DFT results

[r²SCAN+D3(BJ)] Cd2MgS5Zn2 [R3m, rhombohedral], substitutional phosphorus impurity at the sulfur site (PS) (site 2 of 5), on 1 of 20 sublattice sites (remark: doubtful: it includes the strain energy of another functional's geometry): substitutional energy = 3.62 eV
[SevenNet-l3i5 (machine-learned potential)] HfN3Ti2 [P2/m, monoclinic], substitutional oxygen impurity at the nitrogen site (ON) (site 4 of 4), on 1 of 12 sublattice sites: substitutional energy = -1.26 eV
[PBE] orthorhombic ZnSiN2 [Pna21], Al substituting for Si, 1 in 8: substitutional energy = 1.88 eV
[SevenNet-l3i5 (machine-learned potential)] chalcopyrite zinc germanium arsenide, substitutional cadmium impurity at the zinc site (CdZn), on 1 of 8 sublattice sites: substitutional energy = 0.38 eV
[MACE-MPA-0 (machine-learned potential)] ordered SnS1.5Te0.5 [R-3m, rhombohedral], substitutional phosphorus impurity at the tellurium site (PTe), on 1 of 4 sublattice sites: substitutional energy = 1.02 eV
[PBEsol+D3] ordered AlP0.5As0.5 [R3m, rhombohedral], substitutional cadmium impurity at the aluminum site (CdAl) (next to 4 As), on 1 of 16 sublattice sites (remark: doubtful: it includes the strain energy of another functional's geometry): substitutional energy = 1.50 eV
[PBE] C54-titanium disilicide, substitutional tin impurity at the silicon site (SnSi), +2.4% biaxial strain in the (001) plane, 1/24 doping: substitutional energy = 1.08 eV
[WC] Be4GaRe [F-43m, cubic], substitutional zinc impurity at the gallium site (ZnGa), on 1 of 4 sublattice sites (remark: doubtful: it includes the strain energy of another functional's geometry): substitutional energy = 0.13 eV
[rev-vdW-DF2] CuO (cupric oxide) [P4_2/mmc, tetragonal], substitutional fluorine impurity at the oxygen site (FO), on 1 of 16 sublattice sites (remark: doubtful: it includes the strain energy of another functional's geometry): substitutional energy = -0.38 eV
[PBE+D3(BJ)] Mo2NbS8Ti [P3m1, trigonal], substitutional iron impurity at the molybdenum site (FeMo) (site 2 of 2), on 1 of 6 sublattice sites: substitutional energy = 2.82 eV
[r²SCAN] ordered Mg2Si0.5Ge0.5 [P4/mmm, tetragonal], substitutional bismuth impurity at the magnesium site (BiMg), on 1 of 16 sublattice sites (remark: doubtful: it includes the strain energy of another functional's geometry): substitutional energy = 2.16 eV
[MACE-MPA-0 (machine-learned potential)] ordered In0.5Sc0.5N [Cm, monoclinic], substitutional oxygen impurity at the nitrogen site (ON) (site 2 of 6), on 1 of 18 sublattice sites: substitutional energy = -2.87 eV
[PET-OMat-S (machine-learned potential)] ordered SnSe1.5S0.5, substitutional gallium impurity at the tin site (GaSn) (next to 6 Se) in a sheet, on 1 of 12 sublattice sites: substitutional energy = 0.33 eV
[PET-OMat-S (machine-learned potential)] ferroelectric lithium tantalate, substitutional magnesium impurity at the lithium site (MgLi), on 1 of 8 sublattice sites: substitutional energy = -0.55 eV
[PBE] N4ScTi3 [Pm-3m, cubic], substitutional aluminum impurity at the titanium site (AlTi), on 1 of 12 sublattice sites: substitutional energy = 1.75 eV
[PBEsol] AlIn2O6Sc [P-6m2, hexagonal], substitutional fluorine impurity at the oxygen site (FO) (next to 1 Al), on 1 of 18 sublattice sites: substitutional energy = 0.55 eV
[PBEsol] GaGeHSr [P3m1, trigonal], substitutional sodium impurity at the strontium site (NaSr), on 1 of 9 sublattice sites: substitutional energy = 2.14 eV
[SevenNet-0 (machine-learned potential)] C15 Cr2Nb [Fd-3m, cubic], substitutional titanium impurity at the chromium site (TiCr), on 1 of 16 sublattice sites: substitutional energy = 0.46 eV
[PBE] zinc-blende aluminum arsenide, substitutional zinc impurity at the aluminum site (ZnAl), on 1 of 16 sublattice sites (remark: doubtful): substitutional energy = 1.18 eV
[PBEsol] Li2IrReO6 [R3], Mo substituting for Re, 1 in 4 (remark: doubtful): substitutional energy = -1.38 eV
[PBE] MnP-type IrSi [Pnma], Al substituting for Si, 1 in 16: substitutional energy = 0.12 eV
[PBE] Hf2O8SiSn [I-4m2, tetragonal], substitutional boron impurity at the silicon site (BSi), on 1 of 4 sublattice sites (remark: doubtful): substitutional energy = 3.72 eV
[optB88-vdW] Ga2Ta3 [P4/mbm, tetragonal], substitutional lead impurity at the gallium site (PbGa), on 1 of 12 sublattice sites (remark: doubtful: it includes the strain energy of another functional's geometry): substitutional energy = 2.97 eV
[PET-OMat-S (machine-learned potential)] Cd2F6Hg [P-3m1, trigonal], substitutional copper impurity at the cadmium site (CuCd), on 1 of 8 sublattice sites: substitutional energy = 2.66 eV
[SevenNet-0 (machine-learned potential)] IrPtO4 [P-421m], P substituting for O (next to 1 Ir and 2 Pt), 1 in 16: substitutional energy = 3.22 eV
[SevenNet-l3i5 (machine-learned potential)] CaIr3O8Sr [R3m, rhombohedral], substitutional fluorine impurity at the oxygen site (FO) (site 3 of 4), on 1 of 16 sublattice sites: substitutional energy = -0.76 eV
[PET-OMat-S (machine-learned potential)] lanthanum dititanate pyrochlore, substitutional antimony impurity at the titanium site (SbTi), on 1 of 8 sublattice sites: substitutional energy = 4.73 eV
[PW91] ordered AlP0.5Sb0.5 [P-4m2, tetragonal], substitutional silicon impurity at the aluminum site (SiAl), on 1 of 16 sublattice sites (remark: doubtful: it includes the strain energy of another functional's geometry): substitutional energy = 1.68 eV
[PBEsol] hexagonal LiO [P63/mmc], S substituting for O, 1 in 16 (remark: doubtful: it includes the strain energy of another functional's geometry): substitutional energy = 1.63 eV
[PBEsol] InB2P2As [I-4m2], C substituting for P, 1 in 10: substitutional energy = 1.37 eV
[optB88-vdW] SnGeTe2 [Cm], Al substituting for Sn, 1 in 9 (remark: doubtful: the cells may differ in a second way, such as a distortion that only some of them made, so their differences needn't come from the stated change): substitutional energy = 0.28 eV
[PBEsol] GaInO4Zn [R3m, rhombohedral], substitutional nitrogen impurity at the oxygen site (NO) (next to 1 Ga and 3 In), on 1 of 16 sublattice sites: substitutional energy = 5.00 eV